Calculated properties

Compound	Symmetry	System	Method	Remark	Result
Ti3SnC	Cmcm	neutral Sn-on-C antisite, 30-atom cell, from the pure elements	r2SCAN+SOC	-	E_f 6.73 eV
Ta3B2	-	(101) film, about 9 Å thick, with Hf for the outermost Ta	r2SCAN	-	average DOS within approximately ±0.2 eV of the Fermi level 0.462 states/eV per atom
hexagonal CuCoRu2(11-20)	P-6m2	6.5 Å film	PBEsol	-	surface energy per unit area 2.86 J/m2
rhombohedral Bi2ScCa	R-3m	bismuth-site antimony, 1 in 14	TM	doubtful: it includes the strain energy of another functional's geometry	substitution energy E_sub -0.40 eV
orthorhombic NbTi2B4	Immm	niobium-site zirconium, 1 in 5	HSE06	-	average DOS within approximately ±0.4 eV of the Fermi level 0.218 states/eV per atom
monoclinic Cu2Ir7Y2La	C2/m	yttrium-site lutetium, 1 in 6	optB88-vdW	doubtful: it includes the strain energy of another functional's geometry	substitution energy E_sub 0.06 eV
Mn4FeNi15	P4/mmm	-	PBEsol	-	unit-cell parameter a 3.504 angstrom; c-axis length 17.50 angstrom
rhombohedral KIBr2	R-3m	neutral potassium-site vacancy, 28-atom cell	r2SCAN+D3(BJ)	doubtful: the moment doesn't fit the electron count, so bands are partly filled on this k-mesh	calculated largest energy gap near the Fermi level 2.043 eV; calculated HOMO-LUMO energy gap ΔEHL 0.000 eV
tetragonal Ni3Co2	I4/mmm	-	HSE06	-	maximum site-projected spin moment 2.135 Bohr magnetons
tetragonal GaGe2Bi(110)	I-42d	6.4 Å film	r2SCAN	-	mean nearest-neighbour (NN) spacing 2.542 angstrom; slab thickness between the outermost nuclei 5.108 angstrom; shortest interatomic distance 2.460 angstrom
Sn6As2Se3S	P-1	neutral Se vacancy (site 2 of 2), 36-atom cell	HSE06	-	average DOS within approximately ±0.4 eV of the Fermi level 0.273 states/eV per atom
MgY5Sc4	P4/mmm	(110) surface, 7.3 Å film	HISS	doubtful: it includes the strain energy of another functional's geometry	surface energy per unit area 1.08 J/m2
trigonal VTaN	P3m1	-	r2SCAN	-	ΔHf -0.94 eV atom⁻¹
Ta4WSe10	-	Bi substituting for Ta (site 4 of 4) in a sheet, 1 in 8	vdW-DF2	-	workfunction 5.73 eV
tetragonal AlAgO2(110)	I-42d	5.2 Å film	PBEsol	-	electron affinity χ 4.54 eV
CdGa2GeO6	C2/c	(001) surface, 5.2 Å film	PBEsol	-	calculated band-gap energy 1.70 eV
cubic CuTi3	Pm-3n	neutral copper-site vacancy, 32-atom cell, Ti-rich	SOGGA	doubtful: it includes the strain energy of another functional's geometry	E_f 2.67 eV
MoFeCo3	P1	-	r2SCAN	-	speed of sound (longitudinal, polycrystalline) 5.511 km s⁻¹; transverse acoustic velocity vT in polycrystalline form 2.506 km s⁻¹; Debye temperature ΘD from the average sound velocity 367.5 K
triclinic ordered CdAs1.75P0.25	P1	-	AM05	doubtful: it includes the strain energy of another functional's geometry	ΔHf -0.02 eV atom⁻¹
Nb3W5	Im-3m	neutral W vacancy (next to 8 W), 32-atom cell	r2SCAN	-	avg. 1NN radial relaxation around the defect (+ outward, − inward) -0.018 angstrom; greatest distance moved by any host atom 0.018 angstrom
LTO NiLa2O4	-	lanthanum-site barium, 12.5% Ba	r2SCAN+rVV10	-	net spin magnetisation per cell 7 Bohr magnetons; maximum site-projected spin moment 1.506 Bohr magnetons
Cd2Zn2S3Se	R3m	-	HISS	-	calculated minimum direct band gap 2.616 eV; directional harmonic mean hole mass ⟨1/mh*⟩⁻¹ 0.409 m0
monoclinic ordered In0.875Ga0.125Se	Cm	sheet, 1 layer	r2SCAN+D3(BJ)	-	mean nearest-neighbour (NN) spacing 2.595 angstrom; out-of-plane distance between the outermost atoms 5.453 angstrom; unit-cell parameter a 7.968 angstrom
monoclinic MoW3S4Te4	Cm	-	HISS	-	calculated band-gap energy 1.52 eV